CdLuCsTe3 (Cmcm), (010)-oriented surface, terminated by a half layer of Cs, with 2 Te beneath, from the bulk band edges
functional: HSE
ionization energy: 2.9 eV

yavapaiite-type BaGeP2O8 (C2/m), (11-2)-oriented surface, O-terminated, with O and 2 O beneath, from the bulk band edges
functional: r²SCAN
ionization energy: 8.1 eV

high-pressure clinoenstatite (MgSiO3) (C2/c), (001)-oriented surface, O-terminated, with 2 O beneath, from the bulk band edges
functional: r²SCAN
ionization energy: 7.5 eV

Ca3Mn2O6 (I4/mmm), (001) surface, ending in Ca over O, from the bulk band edges
functional: r²SCAN+U
ionization energy: 3.4 eV

Na3GeTe3 (P2_1/c), (010)-oriented surface, Na-terminated, with Te beneath, from the bulk band edges
functional: r²SCAN+rVV10
ionization energy: 4.3 eV

CuNbF6 (Fm-3m), (111) surface, ending in half a plane of Cu over 3 F, from the bulk band edges
functional: r²SCAN
ionization energy: 5.0 eV

CuBiSe2 (Pnma), (001)-oriented surface, Se-terminated, with Cu beneath, from the bulk band edges
functional: r²SCAN+rVV10
ionization energy: 5.2 eV

AlZnPSe (R3m), (01-18)-oriented surface, AlZnPSe-terminated, with AlZnPSe beneath, from the bulk band edges
functional: HSE
ionization energy: 6.4 eV

LiNbO3-type SnZnO3, (0001)-oriented surface, terminated by a half layer of Sn, with Zn beneath, from the bulk band edges
functional: r²SCAN
ionization energy: 6.6 eV

Cd2Ge2AsP3 (C2), (001)-oriented surface, terminated by a half layer of As, with Cd beneath, from the bulk band edges
functional: HSE
ionization energy: 4.9 eV

AgBiFe2O8 (P1), (-112)-oriented surface, Bi-terminated, with O beneath, from the bulk band edges
functional: r²SCAN
ionization energy: 5.3 eV

AuSeO3 (P-1), (100) surface, ending in O over Se and O, from the bulk band edges
functional: HSE
ionization energy: 6.3 eV

URb2F6 (Cmcm), (021)-oriented surface, F-terminated, with Rb and 3 F beneath, from the bulk band edges
functional: r²SCAN+U
ionization energy: 4.5 eV

AlGaAg2Te4 (I-4), (110)-oriented surface, Te-terminated, with AgAl beneath, from the bulk band edges
functional: r²SCAN+rVV10
ionization energy: 5.3 eV

CaC2O4 (Pmna), (100)-oriented surface, terminated by 2 O, with C beneath, from the bulk band edges
functional: HSE
ionization energy: 8.3 eV

TaY2LaO7 (Cmcm), (001)-oriented surface, Y2O3-terminated, with 2 O beneath, from the bulk band edges
functional: HSE
ionization energy: 5.9 eV